Relaxed structures from a DFT study of the reaction Ni(CO)4 → Ni(CO)3* + CO (neutral ligand's displacement) on α-cristobalite SiO2(101) with 4.9 single silanols per nm²

They can include metastable forms and reference structures, such as a clean host or a free molecule. Learned potentials proposed many of the starting structures, and made any amorphous part.

A slab (C3H16NiO67Si32, net moment 2 μB), relaxed in r2SCAN+rVV10 with the first 40 atoms held:
119
Lattice="12.8567 0 0 -2.0524 12.6918 0 0 0 27.5" pbc="T T F"
H 7.08 2.814 6
H 3.353 5.987 6
H -0.375 9.16 6
H 8.755 12.333 6
H 1.73 0.184 6.474
H 10.859 3.357 6.474
H 7.132 6.53 6.474
H 3.405 9.703 6.474
O 5.86 1.102 7.332
O 2.133 4.275 7.332
O 11.262 7.448 7.332
O 7.535 10.621 7.332
Si 6.589 2.542 7.355
Si 2.862 5.715 7.355
Si -0.866 8.888 7.355
Si 8.264 12.061 7.355
Si 2.254 0.295 7.843
O 9.267 0.518 7.773
Si 11.383 3.467 7.843
O 5.539 3.691 7.773
Si 7.656 6.64 7.843
O 1.812 6.864 7.773
Si 3.929 9.813 7.843
O 10.941 10.037 7.773
O 0 2.816 7.898
O 9.129 5.989 7.898
O 5.402 9.162 7.898
O 1.675 12.335 7.898
Si 5.232 0.017 8.345
O 2.383 1.84 8.29
Si 1.505 3.19 8.345
O 11.512 5.013 8.29
Si 10.634 6.363 8.345
O 7.785 8.186 8.29
Si 6.907 9.536 8.345
O 4.058 11.358 8.29
O 7.806 2.577 8.414
O 4.078 5.75 8.414
O 0.351 8.923 8.414
O 9.481 12.096 8.414
Si 9.1 1.717 8.848
Si 5.381 4.894 8.848
Si 1.65 8.061 8.849
O 10.407 2.668 8.866
O 6.68 5.852 8.862
O 2.949 9.023 8.864
Si 10.782 11.241 8.853
O -0.772 12.195 8.864
O 5.225 0.653 9.83
O 1.538 3.816 9.831
O 10.648 7.008 9.825
O 6.938 10.187 9.819
O 8.857 1.126 10.33
O 5.22 4.315 10.345
O 1.468 7.442 10.33
O 10.609 10.686 10.361
O 5.444 8.552 11.216
Si 4.594 0.476 11.302
O 0.072 2.201 11.289
Si 0.884 3.601 11.287
O 9.25 5.344 11.282
Si 10.01 6.772 11.286
Si 6.256 9.95 11.256
O 1.746 11.757 11.354
O 3.608 1.702 11.647
O -0.119 4.829 11.597
O 8.994 7.979 11.636
O 5.251 11.168 11.589
Si 9.397 1.318 11.843
Si 5.728 4.567 11.863
Si 1.964 7.676 11.853
Si 11.078 10.905 11.896
O 10.862 0.659 11.978
O 7.181 3.924 12.126
O 3.436 7.069 12.111
O 2.084 9.26 12.141
O -0.311 10.272 12.144
O 9.551 2.881 12.208
O 5.861 6.142 12.192
Si 4.977 7.481 12.345
O -1.665 12.464 12.3
O 5.79 0.494 12.391
Si 12.363 1.128 12.358
O 2.037 3.623 12.419
Si 8.736 4.266 12.386
O 11.187 6.809 12.396
O 7.406 9.94 12.393
Si 1.243 10.61 12.375
Si 5.029 12.284 12.742
O 8.379 0.552 12.846
Si 3.4 2.837 12.794
O 4.658 3.852 12.836
Si -0.355 5.939 12.755
O 0.917 6.939 12.841
Si 8.751 9.122 12.761
O 10.013 10.13 12.833
O 12.448 1.876 13.797
O 5.191 8.145 13.818
O 8.957 4.864 13.877
O 1.492 11.092 13.926
O 4.633 11.556 14.148
H 9.87 4.901 14.191
O -0.695 5.205 14.166
H 6.079 8.061 14.19
O 8.416 8.474 14.214
H 2.416 11.261 14.174
O 3.194 2.183 14.257
H -0.289 4.345 14.322
H 5.053 10.712 14.348
H 12.277 1.358 14.592
H 9.075 7.906 14.623
H 3.933 2.177 14.868
O -1.262 8.613 15.124
C -0.783 9.653 15.208
Ni -0.159 11.317 15.578
C -1.718 12.077 16.02
O 10.161 12.691 16.095
C 0.927 12.569 16.313
O 3.617 0.651 16.869

A slab (C3H16NiO67Si32), relaxed in r2SCAN+rVV10 with the first 40 atoms held:
119
Lattice="12.8567 0 0 -2.0524 12.6918 0 0 0 27.5" pbc="T T F"
H 7.08 2.814 6
H 3.353 5.987 6
H -0.375 9.16 6
H 8.755 12.333 6
H 1.73 0.184 6.474
H 10.859 3.357 6.474
H 7.132 6.53 6.474
H 3.405 9.703 6.474
O 5.86 1.102 7.332
O 2.133 4.275 7.332
O 11.262 7.448 7.332
O 7.535 10.621 7.332
Si 6.589 2.542 7.355
Si 2.862 5.715 7.355
Si -0.866 8.888 7.355
Si 8.264 12.061 7.355
Si 2.254 0.294 7.843
O 9.266 0.518 7.774
Si 11.383 3.467 7.843
O 5.539 3.691 7.774
Si 7.656 6.64 7.843
O 1.812 6.864 7.774
Si 3.929 9.813 7.843
O 10.942 10.037 7.774
O 0 2.816 7.898
O 9.129 5.989 7.898
O 5.402 9.162 7.898
O 1.675 12.335 7.898
Si 5.232 0.017 8.345
O 2.383 1.84 8.29
Si 1.505 3.19 8.345
O 11.512 5.013 8.29
Si 10.634 6.363 8.345
O 7.785 8.186 8.29
Si 6.907 9.536 8.345
O 4.058 11.358 8.29
O 7.806 2.577 8.414
O 4.078 5.75 8.414
O 0.351 8.923 8.414
O 9.48 12.096 8.414
Si 9.1 1.717 8.849
Si 5.38 4.893 8.849
O 10.407 2.668 8.865
O 6.679 5.851 8.862
Si 1.65 8.061 8.851
O 2.949 9.022 8.865
Si 10.782 11.242 8.853
O -0.771 12.194 8.864
O 5.239 0.661 9.825
O 1.545 3.819 9.829
O 10.639 7.002 9.828
O 6.935 10.18 9.823
O 8.861 1.123 10.331
O 5.209 4.314 10.345
O 1.462 7.453 10.336
O 10.609 10.701 10.367
O 0.053 2.191 11.242
O 5.454 8.531 11.226
Si 4.596 0.46 11.286
Si 0.873 3.588 11.273
O 9.23 5.347 11.292
Si 10.003 6.769 11.292
Si 6.259 9.934 11.262
O 1.766 11.727 11.306
O 3.592 1.668 11.634
O -0.128 4.814 11.587
O 8.999 7.986 11.645
O 5.247 11.148 11.596
Si 9.392 1.319 11.847
Si 5.709 4.545 11.869
Si 1.953 7.667 11.864
Si 11.077 10.918 11.903
O 10.86 0.67 11.993
O 7.165 3.905 12.122
O 3.428 7.065 12.109
O -0.309 10.293 12.15
O 9.539 2.882 12.21
O 5.839 6.116 12.218
O 2.07 9.248 12.18
Si 12.364 1.142 12.349
O -1.664 12.476 12.323
O 5.779 0.477 12.389
O 2.017 3.59 12.415
Si 8.716 4.262 12.391
O 11.186 6.795 12.394
Si 4.969 7.466 12.355
O 7.409 9.933 12.399
Si 1.249 10.616 12.358
Si 5.025 12.272 12.74
O 8.37 0.544 12.842
Si 3.377 2.8 12.784
O 4.641 3.808 12.829
Si -0.363 5.915 12.753
O 0.91 6.916 12.843
Si 8.759 9.125 12.774
O 10.02 10.137 12.84
O 12.47 1.92 13.771
O 5.175 8.137 13.826
O 8.917 4.851 13.886
O 1.519 11.174 13.883
H 2.45 11.299 14.127
O 4.615 11.552 14.148
O 3.144 2.139 14.244
H 9.825 4.92 14.207
O -0.698 5.165 14.156
H 6.05 8.029 14.221
O 8.441 8.486 14.231
H -0.354 4.269 14.264
H 5.039 10.715 14.364
H -0.156 1.418 14.562
H 9.161 8.054 14.7
H 3.916 1.912 14.766
O 11.468 8.327 15.122
C -0.672 9.22 15.197
Ni 0.267 10.672 15.566
C -0.778 12.076 15.746
O 0.516 0.226 15.947
C 1.412 10.426 16.906
O 2.039 10.244 17.844

A slab (C3H16NiO67Si32, net moment 2 μB), relaxed in r2SCAN+rVV10 with the first 40 atoms held:
119
Lattice="12.8567 0 0 -2.0524 12.6918 0 0 0 27.5" pbc="T T F"
H 7.08 2.814 6
H 3.353 5.987 6
H -0.375 9.16 6
H 8.755 12.333 6
H 1.73 0.184 6.474
H 10.859 3.357 6.474
H 7.132 6.53 6.474
H 3.405 9.703 6.474
O 5.86 1.102 7.332
O 2.133 4.275 7.332
O 11.262 7.448 7.332
O 7.535 10.621 7.332
Si 6.589 2.542 7.355
Si 2.862 5.715 7.355
Si -0.866 8.888 7.355
Si 8.264 12.061 7.355
Si 2.254 0.294 7.843
O 9.266 0.518 7.774
Si 11.383 3.467 7.843
O 5.539 3.691 7.774
Si 7.656 6.64 7.843
O 1.812 6.864 7.774
Si 3.929 9.813 7.843
O 10.942 10.037 7.774
O 0 2.816 7.898
O 9.129 5.989 7.898
O 5.402 9.162 7.898
O 1.675 12.335 7.898
Si 5.232 0.017 8.345
O 2.383 1.84 8.29
Si 1.505 3.19 8.345
O 11.512 5.013 8.29
Si 10.634 6.363 8.345
O 7.785 8.186 8.29
Si 6.907 9.536 8.345
O 4.058 11.358 8.29
O 7.806 2.577 8.414
O 4.078 5.75 8.414
O 0.351 8.923 8.414
O 9.48 12.096 8.414
Si 9.1 1.717 8.849
Si 5.381 4.894 8.849
Si 1.65 8.061 8.849
O 10.407 2.668 8.866
O 6.679 5.852 8.862
O 2.949 9.023 8.864
Si 10.781 11.241 8.853
O -0.773 12.195 8.863
O 5.225 0.655 9.83
O 1.538 3.816 9.831
O 10.647 7.008 9.825
O 6.939 10.188 9.819
O 8.858 1.126 10.331
O 5.22 4.316 10.346
O 1.468 7.44 10.33
O 10.609 10.687 10.361
O 5.446 8.552 11.216
Si 4.593 0.477 11.301
O 0.071 2.202 11.288
Si 0.883 3.602 11.286
O 9.25 5.345 11.283
Si 10.01 6.774 11.288
Si 6.257 9.95 11.256
O 1.745 11.757 11.351
O 3.607 1.702 11.647
O -0.12 4.829 11.596
O 8.994 7.98 11.64
O 5.25 11.168 11.588
Si 9.396 1.318 11.844
Si 5.727 4.567 11.864
Si 1.964 7.676 11.852
Si 11.078 10.907 11.897
O 10.862 0.66 11.981
O 7.181 3.925 12.127
O 3.436 7.07 12.111
O 2.083 9.26 12.137
O -0.311 10.273 12.145
O 9.549 2.881 12.21
O 5.861 6.142 12.193
Si 4.977 7.482 12.345
O -1.664 12.466 12.3
O 5.788 0.494 12.391
Si 12.363 1.13 12.359
O 2.036 3.624 12.418
Si 8.735 4.267 12.387
O 11.188 6.811 12.396
O 7.406 9.942 12.393
Si 1.243 10.611 12.372
Si 5.028 12.283 12.742
O 8.377 0.552 12.846
Si 3.398 2.838 12.794
O 4.658 3.851 12.836
Si -0.354 5.94 12.754
O 0.918 6.939 12.841
Si 8.751 9.125 12.763
O 10.012 10.133 12.833
O 12.451 1.878 13.797
O 5.191 8.147 13.818
O 8.957 4.866 13.878
O 1.496 11.093 13.922
O 4.629 11.554 14.146
H 9.87 4.901 14.192
O -0.695 5.204 14.165
H 6.079 8.064 14.19
O 8.417 8.482 14.218
H 2.421 11.255 14.171
O 3.187 2.189 14.259
H -0.29 4.343 14.32
H 5.049 10.71 14.347
H 12.299 1.36 14.597
H 9.076 7.915 14.628
H 3.935 2.148 14.857
O -1.27 8.618 15.118
C -0.786 9.654 15.209
Ni -0.145 11.311 15.581
C -1.693 12.087 16.037
O 12.245 0.021 16.115
C 0.959 12.556 16.301
O 3.673 0.633 16.836

A slab (C3H16NiO67Si32), relaxed in r2SCAN+rVV10 with the first 40 atoms held:
119
Lattice="12.8567 0 0 -2.0524 12.6918 0 0 0 27.5" pbc="T T F"
H 7.08 2.814 6
H 3.353 5.987 6
H -0.375 9.16 6
H 8.755 12.333 6
H 1.73 0.184 6.474
H 10.859 3.357 6.474
H 7.132 6.53 6.474
H 3.405 9.703 6.474
O 5.86 1.102 7.332
O 2.133 4.275 7.332
O 11.262 7.448 7.332
O 7.535 10.621 7.332
Si 6.589 2.542 7.355
Si 2.862 5.715 7.355
Si -0.866 8.888 7.355
Si 8.264 12.061 7.355
Si 2.254 0.294 7.843
O 9.266 0.518 7.774
Si 11.383 3.467 7.843
O 5.539 3.691 7.774
Si 7.656 6.64 7.843
O 1.812 6.864 7.774
Si 3.929 9.813 7.843
O 10.942 10.037 7.774
O 0 2.816 7.898
O 9.129 5.989 7.898
O 5.402 9.162 7.898
O 1.675 12.335 7.898
Si 5.232 0.017 8.345
O 2.383 1.84 8.29
Si 1.505 3.19 8.345
O 11.512 5.013 8.29
Si 10.634 6.363 8.345
O 7.785 8.186 8.29
Si 6.907 9.536 8.345
O 4.058 11.358 8.29
O 7.806 2.577 8.414
O 4.078 5.75 8.414
O 0.351 8.923 8.414
O 9.48 12.096 8.414
Si 9.108 1.721 8.85
O 10.408 2.677 8.864
Si 5.377 4.893 8.856
O 6.681 5.847 8.863
Si 1.65 8.065 8.854
O 2.953 9.021 8.864
Si 10.776 11.237 8.851
O -0.774 12.189 8.865
O 5.228 0.623 9.85
O 1.522 3.844 9.814
O 10.656 7 9.826
O 6.956 10.181 9.817
O 8.932 1.146 10.348
O 10.547 10.66 10.341
O 5.186 4.341 10.364
O 1.464 7.495 10.354
O 0.115 2.142 11.234
O 9.221 5.327 11.249
O 5.493 8.484 11.19
Si 6.273 9.902 11.241
Si 4.585 0.392 11.316
Si 0.864 3.579 11.257
Si 9.998 6.747 11.273
O 1.72 11.684 11.312
O -0.175 4.766 11.602
O 8.972 7.947 11.613
O 5.232 11.097 11.558
O 3.611 1.62 11.693
Si 9.425 1.349 11.878
Si 5.677 4.539 11.898
Si 1.938 7.686 11.891
Si 11.05 10.844 11.869
O -0.345 10.191 12.045
O 10.897 0.746 12.124
O 7.147 3.918 12.117
O 3.421 7.094 12.122
O 9.516 2.907 12.28
O 5.8 6.103 12.297
O 2.047 9.247 12.298
O -1.653 12.404 12.256
O 5.771 0.363 12.429
Si 12.449 1.105 12.375
O 2.041 3.63 12.358
Si 8.691 4.29 12.384
O 11.163 6.772 12.395
Si 4.964 7.48 12.355
O 7.412 9.932 12.386
Si 1.173 10.603 12.395
Si 5.067 12.217 12.707
O 8.372 0.532 12.799
Si 3.349 2.786 12.793
Si -0.383 5.892 12.752
O 0.9 6.876 12.83
Si 8.736 9.074 12.754
O 10.002 10.075 12.835
O 4.637 3.763 12.861
O -0.178 1.788 13.833
O 8.891 4.976 13.847
O 5.185 8.243 13.789
O 1.265 11.244 13.882
H 5.043 10.458 14.127
O 4.906 11.417 14.136
H 0.719 1.735 14.192
O 2.914 2.191 14.232
O -0.724 5.182 14.174
H 6.071 8.151 14.169
O 8.367 8.368 14.173
H 9.757 4.853 14.256
H -0.326 4.325 14.359
H 8.777 7.521 14.376
H 2.007 11.007 14.443
H 3.524 1.738 14.825
O 9.136 1.84 15.696
C 8.362 1.002 15.764
Ni 5.044 12.468 16.015
C 5.496 0.472 16.19
O 4.484 0.996 16.36
C 5.49 11.249 17.231
O 5.772 10.557 18.095

A slab (C3H16NiO67Si32, net moment 2 μB), relaxed in r2SCAN+rVV10 with the first 40 atoms held:
119
Lattice="12.8567 0 0 -2.0524 12.6918 0 0 0 27.5" pbc="T T F"
H 7.08 2.814 6
H 3.353 5.987 6
H -0.375 9.16 6
H 8.755 12.333 6
H 1.73 0.184 6.474
H 10.859 3.357 6.474
H 7.132 6.53 6.474
H 3.405 9.703 6.474
O 5.86 1.102 7.332
O 2.133 4.275 7.332
O 11.262 7.448 7.332
O 7.535 10.621 7.332
Si 6.589 2.542 7.355
Si 2.862 5.715 7.355
Si -0.866 8.888 7.355
Si 8.264 12.061 7.355
Si 2.254 0.294 7.843
O 9.266 0.518 7.774
Si 11.383 3.467 7.843
O 5.539 3.691 7.774
Si 7.656 6.64 7.843
O 1.812 6.864 7.774
Si 3.929 9.813 7.843
O 10.942 10.037 7.774
O 0 2.816 7.898
O 9.129 5.989 7.898
O 5.402 9.162 7.898
O 1.675 12.335 7.898
Si 5.232 0.017 8.345
O 2.383 1.84 8.29
Si 1.505 3.19 8.345
O 11.512 5.013 8.29
Si 10.634 6.363 8.345
O 7.785 8.186 8.29
Si 6.907 9.536 8.345
O 4.058 11.358 8.29
O 7.806 2.577 8.414
O 4.078 5.75 8.414
O 0.351 8.923 8.414
O 9.48 12.096 8.414
Si 9.106 1.719 8.85
O 10.408 2.675 8.864
Si 5.379 4.892 8.854
O 6.679 5.849 8.863
Si 1.652 8.066 8.851
O 2.952 9.023 8.862
Si 10.78 11.236 8.851
O -0.778 12.196 8.863
O 5.248 0.664 9.823
O 1.494 3.821 9.833
O 10.651 7.013 9.818
O 6.922 10.189 9.819
O 8.917 1.138 10.344
O 1.479 7.487 10.349
O 10.595 10.636 10.339
O 5.198 4.316 10.354
O 5.464 8.544 11.246
O 1.693 11.744 11.245
Si 4.564 0.449 11.264
O 0.051 2.23 11.35
Si 0.848 3.639 11.298
O 9.189 5.375 11.254
Si 9.973 6.792 11.259
Si 6.25 9.959 11.264
O 3.573 1.681 11.591
O -0.143 4.869 11.631
O 8.96 8.007 11.58
O 5.237 11.172 11.597
Si 9.391 1.367 11.875
Si 5.68 4.543 11.886
Si 1.963 7.741 11.874
Si 11.069 10.863 11.872
O 10.854 0.732 12.129
O 7.148 3.928 12.142
O -0.319 10.255 12.138
O 9.53 2.936 12.22
O 5.801 6.114 12.233
O 3.42 7.115 12.153
O 2.091 9.316 12.199
O -1.665 12.441 12.194
O 5.718 0.447 12.399
Si 12.397 1.104 12.397
O 2.032 3.671 12.401
Si 8.695 4.309 12.378
O 11.135 6.829 12.383
Si 4.971 7.489 12.382
O 7.412 9.983 12.388
Si 1.223 10.666 12.368
Si 3.345 2.795 12.749
Si 8.731 9.117 12.743
Si 5.001 12.295 12.743
O 8.317 0.61 12.82
O 4.626 3.776 12.846
Si -0.38 6.014 12.759
O 0.894 7.004 12.839
O 10.009 10.107 12.832
O 1.449 11.31 13.845
O -0.261 1.635 13.932
O 8.935 4.96 13.851
O 5.211 8.147 13.85
O 8.378 8.378 14.149
H 0.656 1.714 14.232
O 2.971 2.076 14.162
H 9.824 4.855 14.219
O -0.736 5.372 14.207
H 6.121 8.121 14.178
H 2.35 11.262 14.19
O 4.677 11.597 14.177
H 8.806 7.535 14.335
H 3.454 1.282 14.41
H 5.164 10.801 14.413
H -0.05 4.987 14.756
O 8.029 11.499 14.996
C 8.227 12.616 15.162
Ni 10.458 1.668 15.574
C 8.715 2.04 15.748
O 7.596 2.279 15.758
C 11.204 3.13 16.312
O 11.658 4.027 16.87
